First-principles data

Crystal	Symmetry	System	Functional	Remark	Result
WIr7	Fm-3m	-	r2SCAN	-	density of states within about 0.2 eV of the Fermi level 0.659 states/eV per atom
ZrTiNbN₃	Imm2	-	PBEsol	-	density of states within about 0.2 eV of the Fermi level 0.391 states/eV per atom; shear modulus (Hill average) 161.6 GPa; Young's modulus (Hill average) 409.5 GPa; Drude plasma energy (mean over directions) 7.342 eV; resistivity times mean free path, ρλ (mean over directions) 7.021 10⁻¹⁶ Ω m²; Poisson's ratio (Hill average) 0.267
ordered PbGe₀.₅Si₃.₅	Imm2	-	PBEsol	-	density of states within about 0.2 eV of the Fermi level 0.093 states/eV per atom; shear modulus (Hill average) 38.17 GPa; Young's modulus (Hill average) 96.87 GPa; Poisson's ratio (Hill average) 0.269; longitudinal speed of sound in a polycrystal 5.005 km/s; transverse speed of sound in a polycrystal 2.814 km/s
PtS	R3m	-	HSE06	-	density of states within about 0.2 eV of the Fermi level 0.267 states/eV per atom
PtSi₂	Fm-3m	-	PBEsol	-	density of states within about 0.2 eV of the Fermi level 0.292 states/eV per atom
NbW₃CN₃	P-6m2	-	BEEF-vdW	-	density of states within about 0.2 eV of the Fermi level 0.366 states/eV per atom
L10 TiIr	-	-	MS2	-	density of states within about 0.2 eV of the Fermi level 0.847 states/eV per atom; mean Fermi velocity 4.575 10⁵ m/s
Co₂AlSi₂	P-3m1	-	OFR2	-	density of states within about 0.2 eV of the Fermi level 0.294 states/eV per atom
IrPd₇	Fm-3m	-	r2SCAN+SOC	doubtful	density of states within about 0.2 eV of the Fermi level 1.588 states/eV per atom
MgYAlPb₂	P3m1	-	HSE06	-	density of states within about 0.2 eV of the Fermi level 0.139 states/eV per atom
HfNb₃CN₃	P3m1	on the lattice of HfZr3CN3	r2SCAN-L	-	density of states within about 0.2 eV of the Fermi level 0.381 states/eV per atom
Hf₂WAu	P4/mmm	-	TPSS	-	density of states within about 0.2 eV of the Fermi level 0.761 states/eV per atom; mean Fermi velocity 4.315 10⁵ m/s
Rh₃Ga	Pm-3m	-	HSEsol+SOC	-	density of states within about 0.2 eV of the Fermi level 0.595 states/eV per atom; mean Fermi velocity 4.378 10⁵ m/s
Sc3AgGa2	P4/mmm	-	optPBE-vdW	-	density of states within about 0.2 eV of the Fermi level 0.714 states/eV per atom
Sc₄As₃S	Cmmm	+2% biaxial strain in the (001) plane	r2SCAN+SOC	-	density of states within about 0.2 eV of the Fermi level 0.242 states/eV per atom; energy relative to the unstrained cell 9.532 meV/atom; mean in-plane stress, positive in tension 3.700 GPa
BaLa₂Ru	R3m	-	vdW-DF-cx	-	density of states within about 0.2 eV of the Fermi level 0.670 states/eV per atom
Mg₂Hf₂Ti	I4/mmm	-	optB88-vdW	-	density of states within about 0.2 eV of the Fermi level 0.690 states/eV per atom
IrGa	Pnma	-	PBEsol	-	density of states within about 0.2 eV of the Fermi level 0.478 states/eV per atom
L12 Ni3Ge	Pm-3m	-0.8% uniaxial strain along [111]	LDA	-	density of states within about 0.2 eV of the Fermi level 0.556 states/eV per atom; mean Fermi velocity 1.479 10⁵ m/s; energy relative to the unstrained cell 0.736 meV/atom; uniaxial stress, positive in tension -2.624 GPa
NbZn₂Mg	P4/mmm	-	rMS-RPBEl	-	density of states within about 0.2 eV of the Fermi level 0.466 states/eV per atom; mean Fermi velocity 4.402 10⁵ m/s
Ba₄SnP	P4/mmm	on the lattice of Sr4SnP	HSE06	-	density of states within about 0.2 eV of the Fermi level 0.541 states/eV per atom
LiVPd₂	P4/mmm	-	HSE06	-	density of states within about 0.2 eV of the Fermi level 0.615 states/eV per atom; mean Fermi velocity 4.783 10⁵ m/s
VAg	P4/nmm	-	HISS	-	density of states within about 0.2 eV of the Fermi level 0.576 states/eV per atom
Sc₂PdCu	P4/mmm	-	HSE06	-	density of states within about 0.2 eV of the Fermi level 0.588 states/eV per atom; mean Fermi velocity 5.952 10⁵ m/s